Calculated properties

the aqueous cleavage of the Si-O bond of SiH(OH)2-OSiH3 (a cluster model of hydrogen silsesquioxane) by HF2⁻, 3 further explicit waters, etchant at 1 mol/L, associative path by ωB97M-V/SMD//B3LYP-D4 (remark: this method missed its lab check) → gas-phase electronic part of the Gibbs energy barrier at 25 °C -94.6 kJ/mol, continuum solvation part of the Gibbs energy barrier at 25 °C 64.2 kJ/mol, zero-point part of the Gibbs energy barrier at 25 °C 12.5 kJ/mol, thermal enthalpy part of the Gibbs energy barrier at 25 °C -1.7 kJ/mol, entropic (-TΔS) part of the Gibbs energy barrier at 25 °C 55.7 kJ/mol